Crystal & Space group & System & Method & Remark & Result \\
\hline
amorphous In-Ga-Zn oxide (In:Ga:Zn = 1:1:2) & - & O atom (neighbours Ga at 1.83 Å (which has 4 O), Ga at 1.85 Å (4 O), Zn at 2.14 Å (4 O); 3.19 Å from the defect) at an O vacancy (charge 0; the missing O was bonded to 1 In and 2 Zn; nearest metals Zn at 1.9 Å, Zn at 2.0 Å, Ga at 2.7 Å, In at 2.7 Å and Zn at 3.5 Å) & r2SCAN & not checked against measurements; a learned potential made the glass; with the core hole its sign may differ & initial-state O 1s binding-energy shift (relative to its element's mean in the defect-free film) 0.20 eV; initial-state O 1s binding-energy shift (relative to the same atom without the defect) 0.64 eV \\
the reactant complex of the gas-phase protolysis Ga(CH3)3 + CH3SH → Ga(CH3S)(CH3)2 + CH4 & - & singlet & ωB97X-D3(BJ) & - & H-C distance (bond that the reaction forms) 3.23 Å; H-C Mayer bond order (bond that the reaction forms) 0.00 \\
Ru & P63/mmc & adsorbed atomic B on the (0001) surface, unreconstructed, with the B step (close-packed, with a triangular microfacet), on the vicinal (01-19) surface with terraces 10.5 Å wide on average, between A and B steps in turn, one B per 8.1 Å of step & PBEsol & the same calculation in r2SCAN+rVV10 missed its lab check & binding energy to the step (from its best terrace site to its best step site, positive if it gathers at steps) 0.30 eV; change in the step energy per length (on moving the B from the terrace to the step) -37 meV/Å; log10 of the ratio of its best step site's occupancy to its best terrace site's (dilute Boltzmann estimate at 25 °C) 5.0; log10 of the ratio of its best step site's occupancy to its best terrace site's (dilute Boltzmann estimate at 200 °C) 3.2; log10 of the ratio of its best step site's occupancy to its best terrace site's (dilute Boltzmann estimate at 400 °C) 2.2 \\
rhombohedral perovskite LaAlO3 & - & substitutional Ni on the Al site, total magnetization (μB): 0 for q = +1, 1 for q = 0 & HSE06 + one-dimensional multiphonon theory & such values missed their lab check badly, and real capture can be far faster & direct multiphonon capture cross-section at 300 K (hole capture at charge 0) 4.6e-16 cm²; direct multiphonon capture cross-section at 150 K (hole capture at charge 0) 6.7e-16 cm²; direct multiphonon capture cross-section at 450 K (hole capture at charge 0) 3.5e-16 cm²; direct multiphonon capture coefficient at 300 K (hole capture at charge 0) 3.3e-09 cm³/s; activation energy of the capture cross-section near 300 K (hole capture at charge 0) -0.02 eV \\
low-density non-crystalline InGaZnO4 (mass density 5.53 g/cm³) & - & O atom (of those within 4 Å) whose 1s level changes most at an O vacancy (charge +2) & r²SCAN with half a core hole & such values missed their lab check; a learned potential made the glass; some sites include a lasting rearrangement of the glass & scatter (1σ) of the centroid of the O K-edge absorption (over 33 sites) 0.32 eV; centroid of the O K-edge absorption (over 528 to 548 eV, with 1 eV broadening, calibrated to ZnO's measured peak, mean over the 3 sites where it's bonded to 1 Ga and 3 Zn) 538.93 eV; centroid of the O K-edge absorption (over 528 to 548 eV, with 1 eV broadening, calibrated to ZnO's measured peak, mean over the 5 sites where it's bonded to 2 In and 1 Ga) 538.59 eV; centroid of the O K-edge absorption (over 528 to 548 eV, with 1 eV broadening, calibrated to ZnO's measured peak, mean over the 3 sites where it's bonded to 2 In, 1 Ga and 1 Zn) 538.31 eV; centroid of the O K-edge absorption (over 528 to 548 eV, with 1 eV broadening, calibrated to ZnO's measured peak, mean over the 4 sites where it's bonded to 1 In, 1 Ga and 1 Zn) 538.64 eV; centroid of the O K-edge absorption (over 528 to 548 eV, with 1 eV broadening, calibrated to ZnO's measured peak, mean over the 4 sites where it's bonded to 1 In, 1 Ga and 2 Zn) 538.66 eV \\
monoclinic ZrO2 & P21/c, no. 14 & substitutional Cd on the Zr site, total magnetization (μB): 0 for q = 0, 1 for q = -1 & HISS & a lower electronic state was found; one charge is never the lowest (negative U); one vibration describes it poorly; the host also self-traps holes; such barriers missed their lab check, and real ones can be far lower & classical capture barrier from the configuration-coordinate curves (hole capture at charge -1) 0.30 eV \\
one Sc atom on free-standing monolayer 1T-PtS2 with two S vacancies, one in each face and as close as they can be & - & where it lands & r²SCAN+rVV10 & this method missed its lab check & distance from the sheet's mid-plane 1.32 Å \\
reaction Rh(EtCp)(cod)* → Rh(cyclo[C(CHCH3)CHCHCHCH])(cod)* + H* on Rh(211) & - & cod: 1,5-cyclooctadiene & harmonic transition-state theory on r²SCAN+rVV10//rev-vdW-DF2 & the same calculation in rev-vdW-DF2 missed its lab check on barriers; the slab's lower magnetic state isn't used & log10 of the reaction probability per collision from the gas (300 °C) 0.0 \\
InP (indium phosphide) & F-43m, no. 216 & PKA on the In sublattice, one simulation of a primary knock-on atom with 4 bonds to phosphorus, 0 K cell of 144 atoms, launched with 10.9 eV roughly 3° off [-1-1-1] and 68° from head-on toward a bonded neighbor, launch line passing 2.2 Å from the phosphorus atom 4.4 Å ahead & PBEsol on r²SCAN geometries & not checked against measurements; may be off, as a trajectory didn't conserve energy well & potential energy over the perfect crystal's (at the trajectory's highest frame) 8.21 eV \\
a-TiO2 & - & one N2 molecule, transition state with closest guest–host pair N···O at 2.17 Å, in one cell's bottleneck centred 1.57 Å from the nearest atom of the glass without the guest & r²SCAN+rVV10 & a learned potential made the glass; bonds of the glass change; the gas only turns or shifts at the saddle; the barrier is only a lower bound for its path; a lower path may be missing & harmonic wavenumber of the guest with the glass held still (highest mode) 2310 cm-1; harmonic wavenumber of the guest with the glass held still (2nd highest mode) 430 cm-1; harmonic wavenumber of the guest with the glass held still (3rd highest mode) 350 cm-1; harmonic wavenumber of the guest with the glass held still (4th highest mode) 300 cm-1; harmonic wavenumber of the guest with the glass held still (5th highest mode) 230 cm-1 \\
interstitial H in amorphous In-Ga-Zn oxide (In:Ga:Zn = 4:1:1) & - & 174-atom sample no. 7, Fermi level at the conduction band minimum, against ½H2 & HSE06 & a learned potential made the glass; the activation energy is too high, to judge by measurements; corrected for the glass's own relaxation & lowest formation energy plus long-range migration barrier (charge +1) -0.34 eV \\
Cr(001)/P4mm-PbZr0.5Ti0.5O3(001)/Cr(001) junction in short circuit & - & 16 cation planes thick, ending in (Zr,Ti)O2 below and PbO above, ordered alloy, bcc Cr strained to fit the film, abrupt single-domain model, polarized away from the top interface, at the interface that the polarization points away from & r²SCAN+rVV10 & not checked against measurements & distance from the film's outermost cations to the electrode's first plane 2.46 Å; buckling of the electrode's first plane 0.42 Å; Bader charge of the nearer half of the electrode 2.89 e/nm²; mean Bader charge of the film's outermost O -1.17 e; greatest height of the film's O beyond its outermost cations 0.57 Å \\
TiSi2 & Cmcm & Pt migration by the interstitial mechanism, axes a < c < b & r2SCAN & not checked against measurements & migration barrier (along [100]) 2.72 eV; migration barrier (within the (010) plane) 2.78 eV; upper bound on the migration barrier (in all three dimensions) 3.89 eV; solution energy at the highest saddle (against bulk Pt) 3.87 eV \\
In-Ga-O in the amorphous phase (In:Ga at. ratio 3:1) & - & In atom (bonded to 5 O; 3.39 Å from the defect) at an O vacancy holding two H (charge 0; as two H on metals; the missing O was bonded to 3 In and 1 Ga; nearest metals Ga at 2.1 Å, In at 2.2 Å, In at 2.2 Å, In at 2.3 Å and In at 3.6 Å) & LAK on r²SCAN geometries & such values missed their lab check, which had only other elements; a learned potential made the glass & quadrupole coupling C_Q of ¹¹⁵In -77 MHz \\
adsorbed CHCNH → adsorbed CHCN + adsorbed H on η2-CuAl(001) with Al/Cu termination, lattice axes labelled so that b < c < a & - & - & r²SCAN+rVV10//rev-vdW-DF2 & not checked against measurements & reaction energy (each species adsorbed separately) -0.26 eV \\
interstitial H atom near the interface of a Si2N2O layer on Si(001) & - & d = 1.0 Å into Si from interface 1, 1-fold Si coordination for q = +1, 1-fold for q = -1 & HSE06 & one site in one model; shallow levels aren't counted; includes a wider rearrangement of the stack & stable charge across the gap of Si 1 e \\